compound & symmetry & system & theory & isomer shift against InSb (Sb) [mm/s] & quadrupole coupling (Sb) [mm/s] & field gradient Vzz (Sb) [×10²¹ V/m²] & field gradient's asymmetry (Sb) \\
\hline
monoclinic BiCdSb & C2 & 121Sb Mössbauer spectroscopy & r2SCAN+rVV10 & -1.93 & 5.98 & -13.6 & 0.76 \\
Zr6Bi2Sb & P-62m & 121Sb Mössbauer spectrum & r²SCAN & 2.38 & 3.73 & -8.51 & 0.00 \\
monoclinic Au2NaSb2 & C2/m & 121Sb Mössbauer spectroscopy & r2SCAN+rVV10 & -0.86 & -5.24 & 12.0 & 0.55 \\
orthorhombic Sn2SbTe4 & Cmmm & 121Sb Mössbauer spectroscopy & r2SCAN+rVV10 & -6.21 & -1.22 & 2.78 & 0.96 \\
6H-perovskite CaBa3Sb2O9 & - & 121Sb Mössbauer spectroscopy & r²SCAN & 7.73 & -1.28 & 2.93 & 0.65 \\
trigonal PbRbSbBr6 & P312 & 121Sb Mössbauer spectroscopy & r2SCAN+rVV10 & -9.89 & 0.03 & -0.069 & 0.00 \\
EuMg2Sb2 & P-3m1 & 121Sb Mössbauer spectrum & r2SCAN+rVV10 & 1.59 & -0.10 & 0.23 & 0.00 \\
rhombohedral AuSb2As & R-3m & 121Sb Mössbauer spectroscopy & r²SCAN & -2.52 & 0.55 & -1.25 & 0.00 \\
tetragonal RhNiLaSbP & P4/nmm & 121Sb Mössbauer spectroscopy & r²SCAN & -0.07 & 9.85 & -22.5 & 0.00 \\
monoclinic Bi3Pt2Sb & P2_1 & 121Sb Mössbauer spectroscopy & r2SCAN+rVV10 & -0.40 & -2.08 & 4.74 & 0.34 \\
monoclinic GaLa3Sb & P2_1/m & 121Sb Mössbauer spectroscopy & r2SCAN+rVV10 & 1.27 & 1.29 & -2.94 & 0.93 \\
Ca2AcSbO6 & Pc & 121Sb Mössbauer spectrum & r²SCAN & 8.19 & 0.78 & -1.77 & 0.77 \\
orthorhombic Ga2Sc5Sb2 & Cmce & 121Sb Mössbauer spectroscopy & r²SCAN & 1.35 & -0.78 & 1.77 & 0.94 \\
orthorhombic Sc4CBiSb & Cmcm & 121Sb Mössbauer spectroscopy & r²SCAN & 1.73 & 2.27 & -5.18 & 0.07 \\
ZrSb4O12 & I4/mmm & 121Sb Mössbauer spectrum & r²SCAN & 8.67 & 5.21 & -11.9 & 0.58 \\
triclinic PbSbF7 & P-1 & 121Sb Mössbauer spectroscopy & r2SCAN+rVV10 & 10.00 & -0.89 & 2.02 & 0.16 \\